r2SCAN+rVV10 run on tetragonal scandium gallium aluminum nitride Sc2GaAl3N6 [P4mm, tetragonal], Co on the Al site (site 3 of 3), 1 of 12 replaced finished: substitution energy = 3.26 eV
HSE06 run on (1 1 0) orthorhombic Bi2SeO6 surface [Ccce, orthorhombic], slab thickness = 5.3 Å finished: surface energy = 0.11 J/m²